compound; symmetry; system; method; remark; result
isolated Sc atom on substrate-free 1H-MoSe2 single layer with two side-by-side through-thickness Se divacancies; -; where it lands; r2SCAN+rVV10; -; "Bader charge of Sc 1.55 e; atomic moment of scandium by Hirshfeld analysis 0.17 Bohr magnetons; total magnetic moment 3 Bohr magnetons; d_min(Sc–Se) 2.59 angstrom; d_min(Sc–Mo) 2.82 angstrom"
niobium nitride; P-6m2, hexagonal; vacancy-mediated Sc diffusion, on Nb's site, paired with a vacancy of Nb; DFT (r2SCAN); -; "scandium Bader net charge in the minimum-energy state 1.68 e; μ(Sc) in the lowest-energy state 0 Bohr magnetons; relaxation volume Ω_rel of the lowest-energy state -4.1 Å^3; shortest Sc-N distance in the lowest-energy state 2.22 angstrom; shortest Sc-Nb distance in the lowest-energy state 2.85 angstrom"
HZO; Pc, monoclinic; complex of a Sc substitutional on Hf and an O vacancy defect, polar orthorhombic phase, Hf and Zr in alternate (001) planes, charge -1, on the O site with 2 Hf at 2.13 to 2.25 Å and 2 Zr at 2.13 to 2.26 Å, atom: Sc with 6 O at 2.06 to 2.25 Å, part of the defect; DFT (r2SCAN); the vacancy's electrons may be shared out unevenly; Sc Bader charge q (ground state) 2.06 e